Simulation summary

formula	system	method	remark	log10(k_des/s⁻¹) of the gaseous product at 400 °C	lg of the reactive collision probability at the surface at 400 °C
a-SiO2 in the dried state (surface concentration of free OH: 1.4/nm²) with Si sites that are strained and exposed	reaction [C6H5N]H* + MoCl5 → [C6H5N]MoCl4* + HCl at a full inhibitor layer of aniline (bound by aniline → C6H6N* + H*; 1.4 per nm²), 1.45 nm² cell, gas at 10 Pa	transition-state theory on r2SCAN+rVV10	not checked against measurements; one patch of a glass that a learned potential made; the slab has a lower form; with estimated vibrations	12.0	-8.9